First-principles data

SrInO2(NO2) (#11) by r²SCAN → formation enthalpy -1.6 eV per atom